Calculated properties

Formula, Case, Functional, Remark, Core-level C 1s binding-energy shift (relative to C bonded to 3 H and C in gaseous Zr(OiPr)4) [eV]
α-cristobalite SiO2(101) with 4.9 single silanols per nm², "C atom (in C12H29O4Zr; bonded to 3 H and C; one of 8 alike) of reacted Zr(OiPr)4 (turned into C12H29O4Zr (with H from the slab, on O)), coverage 0.61 per nm²", HSE06 ΔSCF on r2SCAN+rVV10 geometries, not checked against measurements; other products may be lower, -0.37